Simulation summary

Within HSE03, GeBi2Te4 (R3m) (remark: doubtful: the step to a band edge, which was taken from another method's bands, may not hold here) is found to have a calculated Eg of 0.36 eV. When GeBi2Te4 (R-3m) is measured, the band gap is 0.18 eV.